DFT results

We ran PET-MAD-S 1.6 (machine-learned potential) on V5AuC2 [Immm] and found that its lowest zone-centre optic mode frequency (negative when imaginary) is 102.1 cm⁻¹.